Calculated properties

r2SCAN predicts that Mg7MoO4(O2)6 (#1) (remark: the magnetic order is undecided) has a net magnetic moment μ of 0.1 μ_B/atom.

r2SCAN+D4 gives YBiTe3 (P21/m) a net magnetic moment μ of 0.0 μ_B/atom.

r2SCAN predicts that TaAu5 (#12) has a net magnetic moment μ of 0.0 μ_B/atom.

r2SCAN gives Ba3SiO (#62) a net magnetic moment μ of 0.0 μ_B/atom.

r2SCAN+rVV10 predicts that CuAlSnS4 (#91) has a net magnetic moment μ of 0.0 μ_B/atom.

r2SCAN gives AlRuO4 (#109) a net magnetic moment μ of 0.0 μ_B/atom.

r2SCAN gives MgSc5N6 (#12) a net magnetic moment μ of 0.0 μ_B/atom.

r2SCAN+rVV10 predicts that La4Si3 (I-43d) has a net magnetic moment μ of 0.0 μ_B/atom.